Computed values

## beta-Ga$_2$O$_3$ [C2/m]
r²SCAN, without spin-orbit coupling, over all directions results
electron band mass: 0.27 mₑ
measured: electron mass 0.28 m_e (β)